| crystal | space group | case | functional | remark | surface energy [J m-2] |
|---|---|---|---|---|---|
| (001)-oriented rock-salt lead selenide surface | - | 18.3 Å thin film | LDA | doubtful: it includes the strain energy of another functional's geometry | 0.31 |
| ScInN2 | R-3m | (11-20) surface, 4.9 Å film | PBEsol | - | 2.41 |
| (010)-oriented In$_3$GaN$_4$ surface | Cm | 5.2 Å thin film | PBEsol | - | 1.51 |
| (100)-oriented TiMoN surface | Imma | 8.3 Å thin film | r2SCAN | - | 2.09 |
| Ta$_2$O$_5$ (tantalum pentoxide) | Cmmm | (010)-oriented surface, 19.7 Å thin film | optB88-vdW | doubtful: it includes the strain energy of another functional's geometry | 0.95 |
| MnSn$_2$ (manganese distannide) | I4/mcm | (101)-oriented surface, 10.3 Å thin film | PBE | doubtful: it includes the strain energy of another functional's geometry | 0.57 |
| Te2Se | C2 | (100) surface, 14.4 Å film | PET-OMat-S (machine-learned potential) | - | 0.09 |
| (001)-oriented NaCl-type scandium bismuthide surface | - | 18.0 Å thin film | PBEsol | - | 0.57 |